[HSE06 on r2SCAN geometries] amorphous InGaZnO_x (In/Ga/Zn molar ratio 4/2/3), In atom (with a share of the trapped electrons; neighbours O at 2.08, 2.15 and 2.16 Å; nearest metal In at 2.83 Å; 4.87 Å from the defect) at interstitial H (charge -1; as a hydroxyl; nearest metals Zn at 2.4 Å, In at 2.7 Å, In at 2.8 Å, In at 2.8 Å and Ga at 3.4 Å) (remark: such values missed their lab check, which had only other elements; a learned potential made the glass; it may ionize in a larger cell; metals trap two of the electrons, and in HSE06 such forms are almost never as stable as charge +1; includes a lasting rearrangement of the glass): quadrupole coupling C_Q of ¹¹⁵In = 302 MHz, field-gradient asymmetry η = 0.82
[LAK on r2SCAN geometries] amorphous In-Ga oxide (In:Ga = 3:1), In atom (bonded to 4 O and 1 H; to 5 O without the defect; 1.93 Å from the defect) at an O vacancy with one H 3.7 Å away (charge -1; as H on metal; the missing O was bonded to 2 In and 1 Ga; the metals nearest to the vacant site are In at 2.0 Å, In at 2.0 Å, In at 3.4 Å, In at 3.4 Å and In at 3.5 Å) (remark: such values missed their lab check, which had only other elements; a learned potential made the glass; metals trap two of the electrons, and in HSE06 such forms are almost never as stable as charge +1): quadrupole coupling C_Q of ¹¹⁵In = -108 MHz
[LAK on r2SCAN geometries] a-InGaO (In:Ga = 2:1), In atom (bonded to 6 O; 3.99 Å from the defect) at interstitial H (charge -1; as H on metal; nearest metals In at 1.8 Å, In at 1.9 Å, In at 2.9 Å, In at 3.0 Å and Ga at 3.7 Å) (remark: such values missed their lab check, which had only other elements; a learned potential made the glass; usually not the lowest form at this charge): quadrupole coupling C_Q of ¹¹⁵In = -231 MHz
[LAK on r2SCAN geometries] amorphous InGaZnO_x (In/Ga/Zn molar ratio 1/1/2), In atom (with a share of the trapped electrons; neighbours O at 2.11 and 2.16 Å; nearest metal Ga at 3.18 Å; 2.97 Å from the defect) at interstitial H (charge -1; as a hydroxyl; nearest metals Ga at 2.3 Å, Zn at 2.4 Å, In at 3.0 Å, Ga at 3.1 Å and In at 3.1 Å) (remark: such values missed their lab check, which had only other elements; a learned potential made the glass; it may ionize in a larger cell; metals trap two of the electrons, and in HSE06 such forms are almost never as stable as charge +1; the sign means little, as η is near 1): quadrupole coupling C_Q of ¹¹⁵In = 420 MHz, field-gradient asymmetry η = 0.95
[LAK on r2SCAN geometries] amorphous InGaZnO_x (In/Ga/Zn molar ratio 4/1/1), In atom (bonded to 5 O at 2.08 to 2.22 Å), defect-free, quenched sample 7 (remark: such values missed their lab check, which had only other elements; a learned potential made the glass): quadrupole coupling C_Q of ¹¹⁵In = -161 MHz
[LAK on r2SCAN geometries] amorphous In-Zn oxide (In:Zn = 5:1), In atom (bonded to 6 O at 2.14 to 2.28 Å), defect-free, quenched sample 5 (remark: such values missed their lab check, which had only other elements; a learned potential made the glass): quadrupole coupling C_Q of ¹¹⁵In = 127 MHz
[LAK on r2SCAN geometries] amorphous InGaZnO_x (In/Ga/Zn molar ratio 10/1/1), In atom (with a share of the trapped electrons; neighbours O at 2.11, 2.14, 2.26 and 2.27 Å; nearest metal In at 3.11 Å; 1.75 Å from the defect) at an O vacancy with one H 3.1 Å away (charge -1; as H on metal; the missing O was bonded to 4 In; the metals nearest to the vacant site are In at 1.7 Å, In at 1.9 Å, In at 2.2 Å, In at 3.1 Å and In at 3.7 Å) (remark: such values missed their lab check, which had only other elements; a learned potential made the glass; it may ionize in a larger cell; metals trap two of the electrons, and in HSE06 such forms are almost never as stable as charge +1): quadrupole coupling C_Q of ¹¹⁵In = 320 MHz, field-gradient asymmetry η = 0.80
[LAK on r2SCAN geometries] amorphous InGaZnO_x (In/Ga/Zn molar ratio 2/1/2), In atom (bonded to 6 O at 2.10 to 2.24 Å), defect-free, quenched sample 5 (remark: such values missed their lab check, which had only other elements; a learned potential made the glass): quadrupole coupling C_Q of ¹¹⁵In = 133 MHz
[LAK on r2SCAN geometries] amorphous InGaZnO_x (In/Ga/Zn molar ratio 2/3/1), In atom (with a share of the trapped electrons; neighbours O at 2.08, 2.22, 2.25 and 2.56 Å; nearest metal Ga at 2.68 Å; 5.34 Å from the defect) at interstitial H (charge -1; as a hydroxyl; nearest metals Ga at 2.6 Å, Ga at 2.6 Å, Ga at 2.8 Å, Ga at 3.4 Å and Zn at 3.4 Å) (remark: such values missed their lab check, which had only other elements; a learned potential made the glass; it may ionize in a larger cell; metals trap two of the electrons, and in HSE06 such forms are almost never as stable as charge +1): quadrupole coupling C_Q of ¹¹⁵In = -336 MHz, field-gradient asymmetry η = 0.57
[r2SCAN with semicore states] a-InZnO (In:Zn = 1:5), In atom (bonded to 5 O at 2.06 to 2.26 Å), defect-free, quenched sample 4 (remark: such values missed their lab check, which had only other elements; a learned potential made the glass): quadrupole coupling C_Q of ¹¹⁵In = 134 MHz
[LAK on r2SCAN geometries] a-In2O3, In atom (bonded to 6 O at 2.14 to 2.24 Å), defect-free, quenched sample 7 (remark: such values missed their lab check, which had only other elements; a learned potential made the glass): quadrupole coupling C_Q of ¹¹⁵In = 117 MHz
[LAK on r2SCAN geometries] amorphous In-Zn oxide (In:Zn = 2:1), In atom (bonded to 6 O at 2.07 to 2.44 Å), defect-free, quenched sample 3 (remark: such values missed their lab check, which had only other elements; a learned potential made the glass): quadrupole coupling C_Q of ¹¹⁵In = -176 MHz
[r2SCAN with semicore states] amorphous In-Ga oxide (In:Ga = 1:5), In atom (bonded to 6 O at 2.12 to 2.30 Å), defect-free, quenched sample 8 (remark: such values missed their lab check, which had only other elements; a learned potential made the glass; the sign means little, as η is near 1): quadrupole coupling C_Q of ¹¹⁵In = 211 MHz
[HSE06 on r2SCAN geometries] amorphous InGaZnO_x (In/Ga/Zn molar ratio 5/1/3), In atom (bonded to 6 O; 3.67 Å from the defect) at an O vacancy (charge 0; the missing O was bonded to 2 In and 2 Zn; nearest metals Zn at 1.5 Å, In at 1.9 Å, In at 2.0 Å, Zn at 2.9 Å and Zn at 3.5 Å) (remark: such values missed their lab check, which had only other elements; a learned potential made the glass; the structure isn't a minimum in HSE06): quadrupole coupling C_Q of ¹¹⁵In = -251 MHz
[r2SCAN] amorphous In-Zn oxide (In:Zn = 1:1), In atom (bonded to 5 O; to 6 O without the defect; 3.23 Å from the defect) at interstitial H (charge +1; as a hydroxyl; nearest metals In at 2.6 Å, In at 2.7 Å, In at 2.8 Å, Zn at 3.0 Å and In at 3.1 Å) (remark: such values missed their lab check, which had only other elements; a learned potential made the glass): quadrupole coupling C_Q of ¹¹⁵In = -367 MHz, field-gradient asymmetry η = 0.70
[LAK on r2SCAN geometries] amorphous In-Ga-Zn oxide (In:Ga:Zn = 5:1:6), In atom (bonded to 4 O; to 5 O without the defect; 2.41 Å from the defect) at an O vacancy holding one H (charge +1; as H on metal; the missing O was bonded to 3 In and 1 Zn; nearest metals Zn at 2.0 Å, In at 2.3 Å, In at 2.4 Å, In at 2.8 Å and In at 2.8 Å) (remark: such values missed their lab check, which had only other elements; a learned potential made the glass): quadrupole coupling C_Q of ¹¹⁵In = 276 MHz